First-principles data

Q: What does DFT (LDA) give for Sr2CP2Cl2 (C2/m, monoclinic) (-3% biaxial strain in the (001) plane, other dimensions held)?
A: The hole effective mass mh* harmonically averaged over directions is 0.650 m₀, the E_strained − E_unstrained is 12.59 meV/atom and the average in-plane stress (tensile positive) is -2.837 GPa.

Q: What does PBE+rVV10L give for ordered Ge1.5Si1.5N4 (Pm, monoclinic)?
A: The hole effective mass mh* harmonically averaged over directions is 1.305 m₀.

Task: estimate the TPSS result for Ba2TiPbO6 (Amm2, orthorhombic) (remark: doubtful).
Answer: hole effective mass mh* harmonically averaged over directions 1.268 m₀

Q: What does PBE+D3(BJ) give for ZrPtS4 (P2/m, monoclinic)?
A: The hole effective mass mh* harmonically averaged over directions is 0.527 m₀, the G_VRH is 25.69 GPa, the Young's modulus (Voigt–Reuss–Hill average) is 63.97 GPa and the νH is 0.245.

Q: What does r2SCAN+rVV10 give for cubic perovskite LaAlO3 (+0.8% biaxial strain in the (001) plane) (remark: doubtful)?
A: The hole effective mass mh* harmonically averaged over directions is 0.901 m₀.

Task: estimate the optB88-vdW result for LaAgTa2O7 (I-4m2, tetragonal) (-2% uniaxial strain along [110]).
Answer: hole effective mass mh* harmonically averaged over directions 3.383 m₀

Task: estimate the DFT-PBE result for arsenopyrite (FeAsS) (-1.5% biaxial strain in the (100) plane) (remark: doubtful).
Answer: hole effective mass mh* harmonically averaged over directions 0.966 m₀, E_strained − E_unstrained 8.399 meV/atom and average in-plane stress (tensile positive) -6.252 GPa

Task: estimate the r2SCAN+D3(BJ) result for Hf3ZrS5Se3 (Cm, monoclinic).
Answer: hole effective mass mh* harmonically averaged over directions 0.304 m₀

Task: estimate the DFT-PBEsol result for ordered W0.75Mo0.25Te2 (P-6m2, hexagonal) (+2.4% uniaxial strain along [11-20], other dimensions held) (remark: doubtful).
Answer: hole effective mass mh* harmonically averaged over directions 1.312 m₀

Q: What does DFT (LDA) give for TaSbO5 (Pm)?
A: The hole effective mass mh* harmonically averaged over directions is 1.964 m₀, the G_VRH is 69.78 GPa, the Young's modulus (Voigt–Reuss–Hill average) is 186.4 GPa, the νH is 0.336, the aggregate compressional wave velocity VP is 6.487 km s⁻¹ and the vt (polycrystal) is 3.225 km s⁻¹.

Task: estimate the DFT-PBEsol result for Cd6Se5Te (R3, rhombohedral) (+3% uniaxial strain along [0001]).
Answer: hole effective mass mh* harmonically averaged over directions 0.136 m₀, E_strained − E_unstrained 4.640 meV/atom and applied uniaxial stress (σ > 0 for tension) 1.824 GPa

Task: estimate the DFT-PBE result for κ-Al2O3 (remark: doubtful).
Answer: hole effective mass mh* harmonically averaged over directions 5.392 m₀